## Ag2AuPt (C2/m)
r2SCAN+SOC results
remark: doubtful: it includes the strain energy of another functional's geometry
formation energy: -0.04 eV per atom

## NiRb3F7 (P4/mbm)
HSE12s results
theoretical widest gap near the Fermi level: 3.312 eV
theoretical gap between filled and empty levels: 3.312 eV

## NiSi2 (Fm-3m), (311) facet, 14.6 Å film
HSE06 results
remark: doubtful: it includes the strain energy of another functional's geometry
surface energy: 1.31 J/m²

## InIr4Ti3 (P4/mmm), neutral vacant In site, 32-atom cell, from the pure elements
HSE06 results
remark: doubtful: it includes the strain energy of another functional's geometry
formation energy: 2.06 eV